Calculated properties

| compound | symmetry | system | theory | remark | result |
|---|---|---|---|---|---|
| capture of a free electron by vapor-phase GeCl4(NH3) with dissociation to GeCl4⁻ + NH3 | - | - | r2SCAN-D4//ωB97X-D3(BJ) | not checked against measurements | thermochemical reaction threshold ΔE(0 K) -1.90 eV |
| alpha-quartz SiO2 | - | interstitial oxygen, spin-polarized, total moment 1 μB at charge state -1 and 0 μB at charge state -2, not the lowest-energy structure but a metastable one at charge state -2 | HISS | such values missed their lab check | vertical emission energy for recombination of a conduction band electron with the defect in charge state -1 1.31 eV; vertical electron photoionization energy of the defect in charge state -2 5.61 eV; Eem for hole capture at q = -2 (vertical, if radiative) 3.37 eV; Franck-Condon photoionization energy for hole release from charge -1 7.66 eV |
| MgO | Fm-3m | Fe on Mg's site, charge +1, 5 unpaired electrons, no free-carrier scattering, 1e20 defects/cm³ | HSE06 (partly with r2SCAN force constants) + T-matrix and Boltzmann transport | the same calculation in r2SCAN missed its lab check on dopants that give free carriers; the defect's scattering is probably a little low; leaves out scattering by the defect's spin or reorientation | average defect scattering rate of 2 THz phonons from the force-constant difference alone 0.021 ns⁻¹; average defect scattering rate of 3 THz phonons from the force-constant difference alone 0.10 ns⁻¹; average defect scattering rate of 4 THz phonons from the force-constant difference alone 0.25 ns⁻¹; average defect scattering rate of 6 THz phonons from the force-constant difference alone 1.4 ns⁻¹; average defect scattering rate of 8 THz phonons from the force-constant difference alone 23 ns⁻¹; average defect scattering rate of 12 THz phonons from the force-constant difference alone 84 ns⁻¹ |
| Si + W system (two neutral atoms in free space) | - | lowest-lying state found, measured from the free-atom dissociation limit | scalar-relativistic LDA | not checked against measurements | energy relative to the separated atoms at R = 0.25 Å 9673.6 eV; energy relative to the separated atoms at R = 0.3 Å 6144.4 eV; energy relative to the separated atoms at R = 0.35 Å 4107.1 eV; energy relative to the separated atoms at R = 0.4 Å 2853.8 eV; energy relative to the separated atoms at R = 0.45 Å 2031.1 eV; energy relative to the separated atoms at R = 0.5 Å 1463.5 eV |
| gaseous Si(SiMe3)Cl3 | - | name: trichloro(trimethylsilyl)silane | B2GP-PLYP-D3(BJ)//ωB97X-D3(BJ) | not checked against measurements | AEA 0.37 eV; anion vertical detachment energy 2.53 eV |
| amorphous SiCN:H dielectric whose H atomic fraction is 21% (represented by Si46N32C26H28) | - | one CO molecule, guest in the most stable position of one cell, its centre 2.35 Å from the nearest atom of the empty glass, nearest guest–host pair C–H at 2.28 Å | r2SCAN on r2SCAN+rVV10 geometries | not checked against measurements; the glass is a bond-switching model; for the intact gas, which may also react with the glass | solution energy (relative to the free gas, negative if bound) 0.08 eV |
| reaction Si(OH)(NH2)(SiH3)2 + H2O → Si(OH)2(NH2)(SiH3) + SiH4 in aqueous solution | - | purely implicit solvation in pure water, undissociated molecules at 1 M | r2SCAN-D4/SMD//B3LYP-D4 | checked against only a few measurements | Gibbs free energy change for the reaction at 25 °C -116.6 kJ/mol |
| a 2-atom Ni cluster on monolayer WS2 | - | unreacted with the surface | HSE06+D3(BJ)//r2SCAN+rVV10 | the same calculation in r2SCAN+rVV10 missed its lab check; the program warned about an electronic state | energy of the heaped or upright form less the flat-lying form 0.89 eV |
| Mg-doped, O-deficient tetragonal HfO2 (P42/nmc) with Mg on 6.25% of cation sites and compensating vacancies on 3.12% of O sites | - | stress-free, Hf30Mg2O62 SQS supercell, one configuration | HSE06 | the same calculation in r2SCAN+rVV10 missed its lab check; the tetragonal cell is distorted, and is tetragonal only on average | mean static relative permittivity at constant strain 36.6; minimum principal value of the static relative permittivity tensor at fixed strain 19.0; second-largest principal static permittivity at constant strain 30.1; largest principal static dielectric constant at fixed strain 60.9 |
| neodymium-doped HfO2 in the polar Pca2_1 phase, Nd on 12.5% of cation sites with compensating V_O on 3.12% of O sites | - | cell relaxed to zero stress, single Hf28Nd4O62 SQS, all units switched together through Pbcm, oxygen penetrating the cation planes | r2SCAN | not checked against measurements; the polar phase is strongly distorted; includes an atom's hop to another site | ferroelectric switching energy barrier 195.1 meV per formula unit; energy offset of the reversed-polarization state from the starting state, without dopant migration 25.4 meV per formula unit; spontaneous polarisation along c, taken as half the switched charge 75.2 μC cm⁻² |
| (110)-oriented silicon in which every top surface atom carries one H atom | - | etch step (*Si)(*SiH)SiF2 + H2O(g) → (*SiH)SiF2(OH) + *SiH (H2O breaking the Si-Si back bond; once the site has reacted with 1 HF), 1.25 nm² slab model | HSE06-D3(BJ)//r2SCAN+rVV10 | r2SCAN+rVV10 missed its lab check on barriers; a higher saddle may lie on the way | activation energy Ea with respect to the adsorbed reactant state 0.85 eV; transition-state energy relative to the separated reactants 0.64 eV; reverse activation barrier 2.04 eV |
| bixbyite In2O3 | Ia-3 | interstitial O, charge -1, spin 1/2, about C1 symmetry, nucleus: In with 7 O at 2.18 to 2.43 Å, 2.43 Å from the atom with the most spin | r2SCAN on HSE06 geometries | this charge is never the stable one | indium-115 quadrupole coupling constant eQV_zz/h 121 MHz; Voronoi spin population of the atom -0.003 electrons |
| wurtzite AlN with Zn on 25% of the cation sites and W on 8.33% of the cation sites | - | stress-free, one quasi-random Al32Zn12W4N48 cell | r2SCAN+rVV10 | the gap is narrow, which makes responses unsure | average Born effective charge of Al perpendicular to the c axis 2.66 e; mean Z*∥(Al), parallel to c 2.80 e; average Born effective charge of W perpendicular to the c axis 3.55 e; mean Z*∥(W), parallel to c 4.21 e; average Born effective charge of Zn perpendicular to the c axis 1.87 e; mean Z*∥(Zn), parallel to c 2.02 e |
| deposition reaction Co(CO)4 + Si2H6 → CoSi2 + 4 CO + 3 H2 (solid CoSi2, all other species gaseous) | - | - | r2SCAN+rVV10//rev-vdW-DF2 | this method missed its lab check, putting depositions too far uphill | electronic energy of reaction 0.71 eV; ΔG_rxn (200 °C, each gas at 1 bar) -2.34 eV; ΔG_rxn (300 °C, each gas at 1 bar) -2.92 eV; ΔG_rxn (400 °C, each gas at 1 bar) -3.49 eV |
| one V atom on free-standing monolayer 1H-MoS2 with a 21.8° tilt boundary of pentagons and heptagons, with S-S bonds | - | - | RPBE on r2SCAN+rVV10 geometries | not checked against measurements; leaving the opening costs more | activation energy for penetration of the sheet from its lowest-energy site 2.05 eV |
| the gas-phase dissociative electron attachment e⁻ + NMe3 → NMe2 + CH3⁻ | - | parent molecule: trimethylamine | PBE0-D3(BJ)//ωB97X-D3(BJ) | not checked against measurements | thermochemical reaction threshold ΔE(0 K) 3.24 eV |